Calculated properties

Formula	Symmetry	Case	Functional	Remark	Calculated band-gap energy [eV]
monoclinic TaSiC2	#8	(010) facet, film thickness 6.5 Å	HSEsol	doubtful	0.5